Computed values

formula  symmetry  method  remark  E_form [eV per atom]
trigonal Hf2 S7 Se1 Sn2  P3m1  vdW-DF3-opt2  doubtful: it includes the strain energy of another functional's geometry  -1.1
ZrAgSb  Pnma  r2SCAN  -  -0.4
BaSrCaFeO6  P42/mmc  r2SCAN  -  -2.4
tetragonal Al1 Mg2 Na1 Se4  I-42m  MACE-MPA-0+D3(BJ) (machine-learned potential)  doubtful: it relaxed to a cell whose proportions differ from the given one's by over 8%  -1.1
trigonal Hf2 S4 Se6 Sn3  P3m1  rev-vdW-DF2  -  -0.8
Sr3HfGeO7  I4mm  PBEsol  -  -2.9
orthorhombic Ba3 O7 Sn2  Cmmm  MACE-MPA-0 (machine-learned potential)  -  -2.3
orthorhombic In2 Mg1 Te4  Ama2  revTPSS  doubtful: it includes the strain energy of another functional's geometry  -0.5